G0W0 from r2SCAN gives PbGe12Si11O48 in C2 a G₀W₀ onset energy for fast impact ionization by hot electrons of 15.8 eV, a G0W0 onset energy for rapid impact ionization by hot holes of 14.6 eV, a one-shot GW lifetime of electrons 15 eV above the bottom of the conduction band of 11.7 fs and a calculated G₀W₀ bandgap E_g entering the impact ionisation rates of 5.92 eV.